{"compound": "Sc4CS2", "space_group": "Cmmm, no. 65", "method": "isotropic Eliashberg theory in r2SCAN", "superconducting temperature by isotropic Eliashberg theory [K]": 0.0}
{"compound": "Sc3SbSe2", "space_group": "P-3m1, no. 164", "method": "isotropic Eliashberg theory in r2SCAN", "superconducting temperature by isotropic Eliashberg theory [K]": 1.5}
{"compound": "BaPd2In3", "space_group": "Cmcm, no. 63", "method": "isotropic Eliashberg theory in r2SCAN", "superconducting temperature by isotropic Eliashberg theory [K]": 0.7}
{"compound": "orthorhombic PdSi", "method": "isotropic Eliashberg theory in r2SCAN", "superconducting temperature by isotropic Eliashberg theory [K]": 0.1, "lab value": "superconducting temperature 0.93 K (B31)"}
{"compound": "Sc3AsSe2", "space_group": "P-3m1, no. 164", "method": "isotropic Eliashberg theory in r2SCAN", "superconducting temperature by isotropic Eliashberg theory [K]": 1.1}
{"compound": "WSi", "space_group": "P213, no. 198", "system": "spin-orbit: if heavy", "method": "Eliashberg theory (on r2SCAN's linear response, with PBEsol's spin-orbit correction)", "superconducting temperature by isotropic Eliashberg theory [K]": 9.2, "superconducting temperature by anisotropic Eliashberg theory in r2SCAN, with any correction for spin-orbit coupling [K]": 9.1, "electron-phonon coupling λ": 1.01, "logarithmic mean energy of the phonons that couple in r2SCAN, with any correction for spin-orbit coupling [meV]": 13.6, "Sommerfeld coefficient γ in r2SCAN, with any correction for spin-orbit coupling [mJ/(mol K²)]": 5.01, "London penetration depth without defects in r2SCAN, with any correction for spin-orbit coupling [nm]": 75}
{"compound": "LiCa2Al3", "space_group": "R-3m, no. 166", "method": "isotropic Eliashberg theory in r2SCAN", "superconducting temperature by isotropic Eliashberg theory [K]": 1.2}
{"compound": "NdB", "space_group": "Cmcm, no. 63", "method": "isotropic Eliashberg theory in r2SCAN", "superconducting temperature by isotropic Eliashberg theory [K]": 1.1}
{"compound": "ZrGa3", "space_group": "I4/mmm, no. 139", "method": "isotropic Eliashberg theory in r2SCAN", "superconducting temperature by isotropic Eliashberg theory [K]": 0.0}
{"compound": "ZrZnAl2", "space_group": "P4/mmm, no. 123", "method": "isotropic Eliashberg theory in r2SCAN", "superconducting temperature by isotropic Eliashberg theory [K]": 0.0}
{"compound": "Ti4Al5", "space_group": "I4/mmm, no. 139", "method": "isotropic Eliashberg theory in r2SCAN", "superconducting temperature by isotropic Eliashberg theory [K]": 2.6}
{"compound": "ordered Zr0.75Ti0.25N", "space_group": "R-3m, no. 166", "method": "isotropic Eliashberg theory in PBEsol", "superconducting temperature by isotropic Eliashberg theory [K]": 8.6}
{"compound": "Y3HgS", "space_group": "Pnma, no. 62", "method": "isotropic Eliashberg theory in r2SCAN", "superconducting temperature by isotropic Eliashberg theory [K]": 0.0}
{"compound": "Rh4ZnSi2", "space_group": "P4/mmm, no. 123", "method": "isotropic Eliashberg theory in r2SCAN", "superconducting temperature by isotropic Eliashberg theory [K]": 0.0}
{"compound": "InTi4N3", "space_group": "P63/mmc, no. 194", "method": "isotropic Eliashberg theory in r2SCAN", "superconducting temperature by isotropic Eliashberg theory [K]": 0.0}
{"compound": "τ4-FeAl3Si2", "space_group": "Pbcn, no. 60", "method": "isotropic Eliashberg theory in r2SCAN", "superconducting temperature by isotropic Eliashberg theory [K]": 2.1}
{"compound": "Nb4GaC2", "space_group": "Cmcm", "method": "isotropic Eliashberg theory in r2SCAN", "superconducting temperature by isotropic Eliashberg theory [K]": 0.7}
{"compound": "Y4NiS3", "space_group": "P2/c", "method": "isotropic Eliashberg theory in r2SCAN", "superconducting temperature by isotropic Eliashberg theory [K]": 0.0}
{"compound": "Ho3Pd3Ga8", "space_group": "Immm, no. 71", "method": "isotropic Eliashberg theory in r2SCAN", "superconducting temperature by isotropic Eliashberg theory [K]": 0.1}
{"compound": "Ti2InC MAX phase", "method": "isotropic Eliashberg theory in PBEsol", "superconducting temperature by isotropic Eliashberg theory [K]": 0.0, "lab value": "superconducting temperature 3.1 K"}
{"compound": "Ti3MoAl2", "space_group": "P-3m1, no. 164", "method": "isotropic Eliashberg theory in r2SCAN", "superconducting temperature by isotropic Eliashberg theory [K]": 0.0}
{"compound": "Zr2Ta2C3", "space_group": "R-3m, no. 166", "system": "spin-orbit: if heavy", "method": "Eliashberg theory (on r2SCAN's linear response, with PBEsol's spin-orbit correction)", "superconducting temperature by isotropic Eliashberg theory [K]": 0.0, "superconducting temperature by anisotropic Eliashberg theory in r2SCAN, with any correction for spin-orbit coupling [K]": 0.0, "electron-phonon coupling λ": 0.32, "logarithmic mean energy of the phonons that couple in r2SCAN, with any correction for spin-orbit coupling [meV]": 35.6, "Sommerfeld coefficient γ in r2SCAN, with any correction for spin-orbit coupling [mJ/(mol K²)]": 4.97, "product of λ and the phonons' mean square energy in r2SCAN, with any correction for spin-orbit coupling [meV²]": 803}
{"compound": "Nb2InC MAX phase", "method": "isotropic Eliashberg theory in PBEsol", "superconducting temperature by isotropic Eliashberg theory [K]": 0.0, "lab value": "superconducting temperature 7.5 K"}
{"compound": "Li2Cu7Ga3", "space_group": "I4/mmm, no. 139", "method": "isotropic Eliashberg theory in r2SCAN", "superconducting temperature by isotropic Eliashberg theory [K]": 0.1}
{"compound": "La2Pd6Zn", "space_group": "P-3m1", "method": "isotropic Eliashberg theory in r2SCAN", "superconducting temperature by isotropic Eliashberg theory [K]": 0.0}
{"compound": "D019 Mg0.25Cd0.75", "method": "isotropic Eliashberg theory in PBEsol", "superconducting temperature by isotropic Eliashberg theory [K]": 0.0, "lab value": "superconducting temperature 0.185 K (DO_19)"}
{"compound": "LaRhPdGe2", "space_group": "P4/nmm, no. 129", "method": "isotropic Eliashberg theory in r2SCAN", "superconducting temperature by isotropic Eliashberg theory [K]": 3.8}
{"compound": "PmHg2Te", "space_group": "Cmcm, no. 63", "method": "isotropic Eliashberg theory in r2SCAN", "superconducting temperature by isotropic Eliashberg theory [K]": 1.9}
{"compound": "HoCoGe3", "space_group": "I4mm, no. 107", "method": "isotropic Eliashberg theory in r2SCAN", "superconducting temperature by isotropic Eliashberg theory [K]": 0.0}
{"compound": "rock-salt ZrN", "space_group": "Fm-3m", "method": "isotropic Eliashberg theory in r2SCAN", "superconducting temperature by isotropic Eliashberg theory [K]": 13.6, "lab value": "superconducting temperature 10 K"}
{"compound": "ZrRhCu", "space_group": "Cmcm, no. 63", "method": "isotropic Eliashberg theory in r2SCAN", "superconducting temperature by isotropic Eliashberg theory [K]": 0.4}
{"compound": "Ta13W3", "space_group": "Amm2", "method": "isotropic Eliashberg theory in r2SCAN", "superconducting temperature by isotropic Eliashberg theory [K]": 4.9}